{"formula": "Ba3 O9 V2 W1", "sg": "No. 194", "xc": "r²SCAN", "net magnetization [Bohr magnetons per atom]": 0.00}
{"formula": "Mo1 O12 W3", "sg": "No. 148", "case": "+2% biaxial strain in the (11-20) plane", "xc": "GGA-PBE", "average in-plane stress (tensile positive) [GPa]": 7.648}